Simulation summary

| Compound | Symmetry | Case | Functional | Remark | Result |
|---|---|---|---|---|---|
| SnVSe$_3$S | - | sheet | PBEsol | doubtful: the average over energy may be far from the value at the Fermi level itself, and can even change the other way | density of electronic states g(E) within roughly 0.4 eV on either side of the Fermi level 0.475 states/eV per atom |
| TiZrPbSrO$_6$ | Pm | - | PBE | doubtful | lattice parameter along the a axis 4.259 Å |
| HfWN2 | P-6 | - | r2SCAN | - | density of electronic states g(E) within roughly 0.4 eV on either side of the Fermi level 0.146 states/eV per atom |
| zinc metagermanate ilmenite(11$\bar{2}$0) surface | - | 10.0-Å-thick slab | LDA | doubtful: the cells may differ in a second way, such as a distortion that only some of them made, so their differences needn't come from the stated change | electron affinity 5.85 eV |